First-principles data

Crystal	Space group	System	Theory	Remark	Result
aluminium oxide	-	Al primary knock-on atom (PKA), α-Al2O3 structure type, 6 coordinating O atoms, supercell of 190 atoms at 0 K, launched along [0.57 0.43 -1 -0.31] with 39.1 eV of kinetic energy, 3° from the vector to a coordinating atom, O atom 1.9 Å ahead lying 0.1 Å off the recoil line, individual trajectory	PBEsol on r2SCAN geometries	not checked against measurements	E$_{stored}$ (relaxed defect configuration) 10.60 eV
trisilicon tetranitride	-	N primary knock-on atom (PKA), one simulation in a 182-atom β-Si$_{3}$N$_{4}$ cell at 0 K, 20.6 eV transferred to an atom outside the threefold axes with 3 bonds to Si, momentum directed along [0.1 -0.05 -0.05 1], 38° from the direction of a bonded neighbour, Si atom at forward distance 1.4 Å and lateral offset 1.1 Å	HSE06 on r2SCAN geometries	not checked against measurements	E$_{stored}$ (relaxed defect configuration) 10.90 eV
ordered Si$_{0.5}$Ge$_{0.5}$	#216	Ge primary knock-on atom (PKA), 144-atom cell, T = 0 K, struck atom bound to 4 Si atoms, initial momentum tilted about 3° from [100] and 52° from the direction of a bonding partner, Si atom 4.2 Å forward along the recoil axis at a lateral offset of 1.8 Å	r2SCAN molecular dynamics	not checked against measurements	stored energy of the relaxed damage for a recoil energy of 17.2 eV 6.85 eV
germanium	#227	Ge primary knock-on atom (PKA), PKA coordinated by 4 Ge, 144-atom supercell, 0 K, recoil direction [-1 -0.32 -0.49], 54° from the direction to a bonded neighbor, impact parameter 0.6 Å with the Ge atom 4.7 Å ahead, single trajectory, PKA energy 14.3 eV	r2SCAN meta-GGA	not checked against measurements	E$_{stored}$ (relaxed defect configuration) 6.01 eV